First-principles data

Calculations on CdAl4Sb4Te (space group #160) with SCAN+rVV10 (remark: doubtful: it includes the strain energy of another functional's geometry) yield an E_f of -0.23 eV atom⁻¹. With MACE-MPA-0 (machine-learned potential), we obtain for Co4IrPtNi2Al8 (space group Fmm2) an E_f of -0.69 eV atom⁻¹.